Simulation summary

SevenNet-0 (machine-learned potential) gives Al2GaSb3 (P3m1) a C44 of 15.85 GPa, an isotropic Poisson ratio (VRH) of 0.337, an estimated Vickers hardness (empirical correlation) of 2.577 GPa, a v_L (polycrystal) of 3.939 km/s, a transverse elastic wave velocity in the polycrystal of 1.952 km/s and a θ_D from elastic constants of 209.4 K. DFT-PBEsol gives Ga3AlAs4 (Pmm2) (+3% uniaxial strain along [100]) a longest As bond length in the first coordination shell of 2.480 Å and an average transverse strain of -0.723 %. DFT-PBE gives Al2TlKF8 (Cmmm) a calculated lowest direct bandgap of 5.893 eV. DFT (r2SCAN) predicts that ordered Cd0.125Zn0.875S (P3m1) (+3.6% shear strain between [0001] and [1-100]) (remark: without LO-TO splitting) has a highest optical phonon frequency at Γ of 348 1/cm. PW91 predicts that PtIrNbW (Pmm2) has a DOS within ~0.2 eV of E_F of 0.698 states/eV per atom and a mean carrier speed at the Fermi energy of 4.392 10⁵ m/s. DFT-PBE gives AlScCu2O4 (C2/m) a θ_D from elastic constants of 515.7 K. MACE-MPA-0+D3(BJ) (machine-learned potential) predicts that GaAl5N6 (R32) has a polycrystalline shear modulus in the Voigt-Reuss-Hill approximation of 117.7 GPa, a Young's modulus (Voigt–Reuss–Hill average) of 301.2 GPa, a C11 of 396.4 GPa, a C12 of 237.3 GPa, a C13 of 148.2 GPa and a C33 of 267.8 GPa. DFT-PBEsol gives Sr2HfTiO6 (P4/mmm) (at 10 GPa) a volume per atom of 12 Å³/atom. DFT-PBE gives ZrSiC2 (R3m) (+4.5% biaxial strain in the (0001) plane) a strain energy of 46.17 meV per atom and an average in-plane stress (σ_xx + σ_yy)/2 (tensile > 0) of 11.32 GPa. PET-OMAD-S (machine-learned potential) gives BeGeBi2 (P3m1) a polycrystalline shear modulus in the Voigt-Reuss-Hill approximation of 21.24 GPa, a Young's modulus (Voigt–Reuss–Hill average) of 55.11 GPa, a C11 of 75.80 GPa, a C12 of 34.08 GPa, a C13 of 24.07 GPa and a C33 of 92.19 GPa. hybrid DFT (HSE06) gives SnMnIn2Te4 (I-42m) a magnetic moment per atom of 0.0 μB/atom. SevenNet-l3i5 (machine-learned potential) gives ordered Mg0.5Zn0.5O (P3m1) (-3% uniaxial strain along [0001]) a frequency of the lowest Γ-point optical mode (negative values denote imaginary frequencies) of 135.4 1/cm.